Calculated properties

RPBE gives an isolated Cu adatom at an Mg-alloyed close-packed step edge on Cu(100) (Mg in alternate edge sites) (remark: the same calculation in r2SCAN+rVV10 missed its lab check on metal adatoms; the adatom is metastable, as it's lower once it enters or rearranges the surface; the added element's arrangement is assumed) an adatom binding energy at the foot of the step, relative to the free atom (negative if bound) of -2.952 eV.